First-principles data

When the reaction O-H* + Y(MeCp)3 → O-Y(MeCp)2* + MeCpH (Y(MeCp)3 = tris(methylcyclopentadienyl)yttrium) at a full inhibitor layer of aniline (bound by aniline + OH* → C6H6N* + H2O; 4.2 per nm²), less one molecule per cell, on amorphous HfO₂ with 6.7 OH per 100 Å² of surface (A = 1.19 nm² per cell) is calculated with optB88-vdW//r2SCAN+rVV10 (remark: not checked against measurements; a surface atom is drawn up, over an unknown barrier; one patch of a glass that a learned potential made), the ΔE_r for forming the adsorbed products from the non-interacting reactants is 0.55 eV.
We ran transition-state theory on rev-vdW-DF2//r2SCAN+rVV10 on the reaction Ru(acac)2(CO)2 → C12H13O6Ru* + H* (by C-H scission, with the H going to the surface's N; Ru(acac)2(CO)2 = bis(acetylacetonato)dicarbonylruthenium) at a full inhibitor layer of butanethiol (bound by BuSH → C4H9S* + ½ H2; 5.6 per nm²), less one molecule per cell, on TiN(100) (clean surface) (A = 1.78 nm², P = 10 Pa) (remark: not checked against measurements; from a constrained structure, not a true saddle; its electronic state is in doubt; the reference layer relaxed to a lower form; with estimated vibrations) and found that its log k (base 10, k in s⁻¹) for the surface reaction from the adsorbed state at 250 °C is -36.2.
We ran optB88-vdW//r2SCAN+rVV10 on MoCl5 adsorbed on a full inhibitor layer of butanethiol (bound by BuSH → C4H9S* + ½ H2; 5.9 per nm²) on pristine Cu(100) (A = 1.01 nm² per cell) (remark: not checked against measurements; the adsorbed precursor is ionized, so this holds only at about one per cell) and found that its adsorption energy for molecular (undissociated) adsorption, negative if favourable is -1.31 eV.
When the reaction MoO2(acac)2 → MoO2(acac)* + acac* (MoO2(acac)2 = bis(acetylacetonato)dioxomolybdenum) on pristine Ru(0001) (A = 1.57 nm² per cell) is calculated with r2SCAN+rVV10 (remark: not checked against measurements), the ΔE_r for forming the adsorbed products from the non-interacting reactants is -4.48 eV.
When MoO2Br2 adsorbed on a full inhibitor layer of butanethiol (bound by BuSH → C4H9S* + ½ H2; 6.1 per nm²), less one molecule per cell, on pristine W(110) (A = 1.48 nm² per cell) is calculated with r2SCAN+rVV10 (remark: not checked against measurements; it binds more strongly between the inhibitors; the adsorbed precursor is ionized, so this holds only at about one per cell; the reference layer relaxed to a lower form), the adsorption energy for molecular (undissociated) adsorption, negative if favourable is -1.11 eV.
When the reaction O-H* + TiBr4 → O-TiBr3* + HBr at a full inhibitor layer of (dimethylamino)trimethylsilane (bound by SiMe3(NMe2) + H* → SiC3H9* + C2H7N; 2.8 per nm²), less one molecule per cell, on amorphous SiO₂ with 4.1 OH per 100 Å² of surface (A = 1.45 nm² per cell) is calculated with optB88-vdW//r2SCAN+rVV10 (remark: not checked against measurements; one patch of a glass that a learned potential made; the slab has a lower form), the TS energy relative to separated reactants is 0.13 eV, the activation energy from the adsorbed state is 0.83 eV, the ΔE_TS, inhibited minus uninhibited surface, each at its best site is 0.37 eV, the ΔE_r for forming the adsorbed products from the non-interacting reactants is -0.30 eV and the reaction energy including product desorption, relative to the separated reactants is 0.08 eV.